Simulation summary

crystal & symmetry & case & functional & DOS within ~0.2 eV of E_F [states/eV per atom] \\
\hline
rhombohedral Ti₂CoAl₃ & R3̄m & pressure: 8 GPa & r2SCAN & 0.806 \\
orthorhombic BaCaIr₂Ge₆ & Amm2 & - & r2SCAN+SOC & 0.358 \\